Calculated properties

- TiVN (I-4m2), (101) facet: DFT-r2SCAN surface formation energy 2.42 J/m2
- Er4Ir3Pt9 (Pm-3m), interstitial C: DFT-r2SCAN (remark: 4f moments left out) binding energy (BE) of one additional C atom 0.92 eV, ΔV on adding one C atom 6.5 Å³, total magnetic moment of the cell with one extra C atom relative to the pristine cell 0.00 μ_B
- Ta7HgTeSe (P4/nmm): r2SCAN+rVV10 elastic shear modulus 37 GPa, Young modulus 95 GPa
- NaAgCl2 (R-3m), Cd_Ag: r2SCAN, against HSE06's band edges dopant donor ionisation energy from the conduction-band edge 1.22 eV, depth of the deepest CTL from the closest band edge 1.22 eV
- CaNdNiTaO6 (P21), (001) facet: r2SCAN+U (remark: from the mean of two faces 1.2 eV apart; about 1.3 eV more on a face of like energy; 4f levels left out) electron affinity (semilocal DFT) 1.36 eV, depth of the valence band maximum below the vacuum level in semilocal DFT 5.50 eV
- Sr2YCu3O7 (Pmmm): DFT-r2SCAN magnetization M 0.00 Bohr magnetons per atom
- SrAu2O4 (I41/a): an optimally tuned hybrid with spin-orbit coupling calculated band-gap energy 3.48 eV
- Zr3Au2N2 (P63/mmc): DFT-r2SCAN ρ 10.57 g/cc, E_coh per atom 6.02 eV per atom, Fermi-level density of states 0.40 per eV per atom
- Ta9Hg3N4 (P-31m): DFT-r2SCAN ΔHf -0.68 eV per atom
- RbTaNb2O8 (Cmmm): r2SCAN+rVV10 average volume per atom 13.1 A^3/atom
- Mn5GaSi (P4/nmm): DFT-r2SCAN bulk modulus B0 104 GPa
- Ti3AlSnB3 (P-6m2): DFT-r2SCAN magnetization M 0.00 Bohr magnetons per atom
- Ga4SbP3 (P63mc): r2SCAN+rVV10 ρ 4.67 g/cc, energy relative to competing phases 53 meV atom⁻¹, E_coh per atom 3.58 eV per atom
- Pb15RhS32 (P1): DFT-HSE06 average volume per atom 23.9 A^3/atom
- Ca3Ni3Au2 (R-3m): DFT-r2SCAN elastic shear modulus 33 GPa, Young modulus 86 GPa
- Mg3HfTi5O3N6 (C2/m): DFT-r2SCAN ΔHf -2.23 eV per atom
- Ca15RuO16 (Im-3m): DFT-r2SCAN calculated band-gap energy 2.14 eV
- Zr23O4N28 (C2/m): DFT-r2SCAN ΔHf -1.95 eV per atom
- Hg3Sc2S6 (R-3): r2SCAN+rVV10 elastic shear modulus 13 GPa, Young modulus 37 GPa
- BiCu7Sc6O14 (R-3): DFT-r2SCAN ΔHf -2.33 eV per atom
- Ag2GaAlTe4 (I-4): r2SCAN+rVV10 hydrogenic donor binding energy 14.4 meV, donor Bohr radius 46.9 Å, effective static dielectric constant seen by a point charge 10.7
- K3Mg3SbAs2 (Cmme): r2SCAN+rVV10 elastic shear modulus 18 GPa, Young modulus 45 GPa
- Mg2NiIn8 (P4/mmm): DFT-r2SCAN ρ 6.80 g/cc, energy relative to competing phases 36 meV atom⁻¹, E_coh per atom 2.56 eV per atom, Fermi-level density of states 0.41 per eV per atom
- Hg3Ti5Br10 (Cm): DFT-HSE06 calculated band-gap energy 1.06 eV
- Nd6CuW2O13Cl5 (P-1): r2SCAN+rVV10 bulk modulus B0 114 GPa
- NaGd2Al3Si2O12 (I41/acd): DFT-r2SCAN bulk modulus B0 174 GPa
- TiTe3 (titanium tritelluride) (P21/m): r2SCAN+D4 calculated band-gap energy 0.00 eV
- Fe6GeSb3 (P63/m): DFT-r2SCAN calculated band-gap energy 0.00 eV
- Ti3Mo2Ru2 (R-3m), (02-27) surface: DFT-r2SCAN surface formation energy 3.14 J/m2
- Ni6IrCu (Fm-3m), (111) facet: DFT-r2SCAN surface formation energy 2.08 J/m2
- gadolinium aluminate perovskite (Pnma): DFT-r2SCAN magnetization M 0.00 Bohr magnetons per atom
- L12 HfAl3 (Pm-3m): DFT-r2SCAN current spin polarisation (positive for majority spin) 0.00 %, minimum plasma frequency over all directions 7.38 eV, free-carrier plasma frequency along the direction where it is highest 7.38 eV, product of bulk resistivity and electron mean free path 9.0 10⁻¹⁶ Ω m², minimum ρλ over the transport axes 9.0 10⁻¹⁶ Ω m², (ρλ)_max (worst axis) 9.0 10⁻¹⁶ Ω m²